Simulation summary

With r²SCAN, we obtain for V2WGe2Si4 (space group C222) a ΔH$_f$ of -0.24 eV/atom.
Calculations on In$_5$As$_2$PSO$_2$ (space group Pmm2, orthorhombic) with LDA (remark: doubtful: the cell and its end members may not have kept one structure) yield an enthalpy of mixing ΔH$_{mix}$ from the Pmm2 end members In$_5$As$_3$SO$_2$ and In$_5$P$_3$SO$_2$ of 2.131 meV per atom.
With r2SCAN+D3(BJ)+SOC, we obtain for W$_2$CSe$_2$ (space group R$\bar{3}$m, rhombohedral) a ΔH$_f$ of -0.20 eV/atom.
Calculations on MgCr$_2$O$_5$ (space group Cmcm, orthorhombic) with HISS yield a calculated energy gap of 0.00 eV.